Computed values

We ran PBEsol on Si2CGe in Cm (-1% biaxial strain in the (001) plane) and found that its lattice constant a is 12.80 Å, its lattice constant b is 3.407 Å, its lattice constant c is 8.529 Å, its density is 3.932 g/cm³, its mean distance to the nearest neighbour is 2.027 Å and its shortest distance from Ge to its first shell of neighbours is 2.279 Å.

When trigonal HfMoCN in P3m1, #156 (biaxial ε∥ = -2.4%, (0001) plane) is calculated with r2SCAN, the density of states within about 0.2 eV of the Fermi level is 0.809 states/eV per atom, the mean Fermi velocity is 2.918 10⁵ m/s, the energy relative to the unstrained cell is 14.35 meV/atom and the mean in-plane stress, positive in tension is -6.290 GPa.

We ran PBEsol on GeSi3O8 in Immm (+3% biaxial strain in the (010) plane, other dimensions held) and found that its hole mass (harmonic mean over directions) is 1.353 m_e, its energy relative to the unstrained cell is 33.26 meV/atom and its mean in-plane stress, positive in tension is 20.06 GPa.

When rock-salt ScS in Fm-3m (+2% biaxial strain in the (001) plane, other dimensions held) is calculated with PBEsol (remark: without LO-TO splitting), the highest zone-center phonon frequency is 327 cm⁻¹.

When rhombohedral GaAlO3 in R-3c, #167 is calculated with r2SCAN, the formation energy is -2.58 eV per atom.

We ran HSE06@PBE on GaN5O14 in I-4 (at 4.5 GPa) and found that its calculated smallest direct gap is 4.211 eV.

We ran PET-OMat-S (machine-learned potential) on cubic Cu3Sb2 in Pn-3m, #224 and found that its volume is 21.1 Å³ per atom.

We ran MACE-MPA-0 (machine-learned potential) on tetragonal ZrNbO4 in P-4m2, #115 and found that its lowest optical phonon at the zone centre (negative if imaginary) is 39.30 cm⁻¹.

When tetragonal MgCdSn2O4 in P4mm, #99 is calculated with LDA, the formation energy is -1.69 eV per atom.

We ran MACE-MPA-0 (machine-learned potential) on trigonal Ga2AlP2As in P3m1, #156 and found that its elastic constant C44 is 37.37 GPa.

When hexagonal KGeAsCl2 in P-6m2, #187 is calculated with PET-OMat-S (machine-learned potential), the volume is 30.6 Å³ per atom.

When trigonal ZrPI in P3m1, #156 is calculated with HSE06, the calculated band gap is 2.08 eV.

We ran LDA on tetragonal HfV3O8 in P-4m2, #115 (remark: doubtful: it includes the strain energy of another functional's geometry) and found that its formation energy is -2.91 eV per atom.

We ran WC on rock-salt calcium sulphide in Fm-3m, #225 (+2% [001] uniaxial strain, lateral dimensions fixed) (remark: doubtful: it includes the strain energy of another functional's geometry) and found that its energy relative to the unstrained cell is 7.551 meV/atom.

When cubic FeNi2O4 in Fd-3m, #227 (biaxial ε∥ = +1%, (001) plane) is calculated with WC (remark: doubtful), the volume is 9.2 Å³ per atom.

When tetragonal Fe6PtAu in P4/mmm, #123 (uniaxially strained by -0.75% along [110]) is calculated with MACE-MPA-0 (machine-learned potential), the volume is 13.3 Å³ per atom.